Computed values

When Ti_Zr (q = 0) in ordered Zr0.5Ti0.5Si (Pmn21, #31) (cell size N_atoms = 32) is calculated with r2SCAN, the density of states within about 0.4 eV of the Fermi level is 0.356 states/eV per atom.